Simulation summary

a near-interface V_Si at SiO₂/4H-SiC(1-100) (4-fold C-coordinated site in 4H-SiC, 5.6 Å away from interface 2) was studied in r2SCAN (remark: one site in one model; shallow levels aren't counted; the defect moves or rebonds away from this site), where its stable charge with the Fermi level at the VBM of 4H-SiC equals 2 e and its stable charge with the Fermi level at the CBM of 4H-SiC equals -3 e.